Task: estimate the PBEsol result for a nanosheet of Si5GeP6 (remark: doubtful: the result may have an error that comes from the set-up or the analysis).
Answer: CBM depth below vacuum 4.0 eV

Q: What does HSE06 give for the (0001) surface of hexagonal-diamond Ge in P63/mmc (13.4 Å film, hydrogen-capped)?
A: The ionization potential (IP) is 4.6 eV.

Task: estimate the PBEsol result for a nanosheet of ordered GaSe0.625Te0.375.
Answer: electron effective mass 0.18 m₀

Task: estimate the PET-OMat-S+D3(BJ) (machine-learned potential) result for Sn2TiS2Se4 in No. 156.
Answer: formation energy per atom -0.7 eV/atom

Task: estimate the PET-OMat-S (machine-learned potential) result for the (001) surface of Ti2CN in No. 59 (6.0 Å film).
Answer: surface formation energy 3.6 J/m²

Task: estimate the PBE result for a (010) film of PtSi (about 7 Å thick, with Co for the outermost Pt).
Answer: electronic DOS in a window of about ±0.2 eV centered on the Fermi energy 0.604 states/eV per atom, spin polarisation near the Fermi level -20.14 % and max. atomic spin moment ms 0.190 μ_B

Q: What does LDA give for sulfur at the phosphorus position (SP) in AlYPAs in No. 25 (1 in 8) (remark: doubtful: it includes the strain energy of another functional's geometry)?
A: The ΔE_sub is -1.2 eV.

Task: estimate the PBEsol result for a neutral chromium-site vacancy (VCr) (site 1 of 2) in C14 Laves phase Cr2Hf (36-atom cell, Hf-rich).
Answer: defect formation energy 3.4 eV

Q: What does r2SCAN give for manganese at the cadmium position (MnCd) (next to 1 Se and 3 Te) in HgCd2SeTe2 in No. 156 (1 in 8)?
A: The cell parameter a is 4.546 Å, the c lattice constant is 11.08 Å, the doped-site bond distance d_avg, averaged over the 4 nearest neighbours is 2.680 Å and the volume change per atom is -0.955 %.

Q: What does r2SCAN+D3(BJ) give for indium at the tin position (InSn) (site 1 of 2) in ordered Sn0.5Ge0.25Si0.25O2 in No. 44 (1 in 8)?
A: The ΔE_sub is 2.5 eV.

Q: What does SevenNet-0+D3(BJ) (machine-learned potential) give for a nanosheet of ordered Sb2S1.5Se1.5 in No. 31 (1 layer)?
A: The cleaving energy is 0.6 J/m².

Q: What does LDA give for the (110) surface of rock salt PbSe (4.4 Å film)?
A: The ionization potential (IP) is 5.0 eV.

Task: estimate the PBE result for F substituting for O (next to 4 Mg and 2 Zn) in Mg4ZnO5 in C2/m (1 in 15).
Answer: cell parameter a 10.14 Å, unit-cell edge length b 3.042 Å, c lattice constant 7.495 Å, doped-site bond distance d_avg, averaged over the 6 nearest neighbours 2.272 Å and volume change per atom 2.975 %

Task: estimate the PBEsol result for Ge3SSeTe in No. 8 (remark: doubtful).
Answer: hole effective mass (harmonic mean over directions) 0.085 m₀

Q: What does PET-OMat-S+D3(BJ) (machine-learned potential) give for the (001) surface of SiS2 in Pa-3 (11.4 Å film) (remark: doubtful: the cells may differ in a second way, such as a distortion that only some of them made, so their differences needn't come from the stated change)?
A: The surface formation energy is -0.8 J/m².

Q: What does TPSS give for Sn substituting for Ga in Ir4In5Ga3 in P-43m (1 in 6) (remark: doubtful: it includes the strain energy of another functional's geometry)?
A: The ΔE_sub is -0.1 eV.

Q: What does PBE give for ordered Hf0.75Zr0.25O2 in No. 4 (remark: doubtful: it includes the strain energy of another functional's geometry)?
A: The excess enthalpy over a mechanical mixture of Pbca HfO2 and Pbca ZrO2 is -0.457 meV per atom.

Task: estimate the PW91 result for a neutral oxygen-site vacancy (VO) in SnO2 in No. 137 (24-atom cell, Sn-rich) (remark: doubtful: it includes the strain energy of another functional's geometry).
Answer: defect formation energy 0.5 eV

Q: What does rev-vdW-DF2 give for the (010) surface of NbTiSi2 in No. 71 (4.5 Å film) (remark: doubtful: it includes the strain energy of another functional's geometry)?
A: The surface formation energy is 1.4 J/m².

Q: What does PBE give for a neutral Ti vacancy in tetragonal BaTiO3 in P4mm (30-atom cell)?
A: The total spin magnetic moment of the cell is 4 μ_B and the max. atomic spin moment ms is 0.457 μ_B.

Q: What does PET-MAD-S 1.6 (machine-learned potential) give for AuAgLi7N3 in No. 160 (remark: doubtful: the cell and its end members may not have kept one structure)?
A: The excess enthalpy over a mechanical mixture of R-3m Li7Ag2N3 and R-3m Li7Au2N3 is -3.714 meV per atom.

Q: What does LDA give for the (100) surface of HgSO4 in No. 31 (9.8 Å film)?
A: The CBM depth below vacuum is 6.4 eV.

Q: What does PET-OMat-S (machine-learned potential) give for the (100) surface of Bi3Ga2In in No. 119 (7.0 Å film)?
A: The surface formation energy is 0.3 J/m².

Q: What does LDA give for the (111) surface of AuCu3-type In3Y in No. 221 (7.9 Å film) (remark: doubtful)?
A: The electronic DOS in a window of about ±0.2 eV centered on the Fermi energy is 0.641 states/eV per atom.

Q: What does TPSS give for ferroelectric LiTaO3 in R3c (remark: doubtful: it includes the strain energy of another functional's geometry)?
A: The formation energy per atom is -2.7 eV/atom.
In experiments on it, the formation enthalpy is -1419.2 kJ/mol (hexagonal, 298 K).

Q: What does r2SCAN give for the (100) surface of TiMoSi2 in Pmn21 (3.9 Å film)?
A: The average distance from each atom to its closest neighbor is 2.495 Å, the slab thickness between the outermost nuclei is 2.282 Å and the shortest interatomic distance is 2.486 Å.

Task: estimate the PBE result for a slab model of the (111) surface of Ta (about 13 Å thick, with Au for the outermost Ta).
Answer: computed band gap 0.0 eV

Task: estimate the PBEsol result for pyrite PtP2.
Answer: cell parameter a 5.693 Å, crystal density 9.252 g/cm3, average distance from each atom to its closest neighbor 2.254 Å and average distance d_avg from P to the 4 nearest atoms 2.338 Å
As measured, PtP2 (Pa-3) has a = 5.69 Å (C2 (pyrite type), diffraction) and a density of 9.01 g/cm³.

Task: estimate the mBJ result for MgCaSi2O6 diopside.
Answer: computed band gap 7.5 eV

Task: estimate the PW91 result for the (001) surface of tetragonal BaO2 in No. 139 (10.4 Å film).
Answer: CBM depth below vacuum 1.7 eV

Q: What does HSE06@PBE give for the (11-20) surface of rhombohedral GeTe (12.5 Å film)?
A: The ionization potential (IP) is 4.8 eV.

Q: What does PET-OMAD-S (machine-learned potential) give for Ag2ScLi2 in No. 12 (remark: without LO-TO splitting)?
A: The ω_max(Γ) is 405 cm⁻¹.